Ir2Si (iridium silicide) in Pnma, no. 62 by DFT (r2SCAN) → formation energy from the elements -0.5 eV/atom
YNi4P3 in P4/mmm by DFT (r2SCAN) → formation energy from the elements -0.9 eV/atom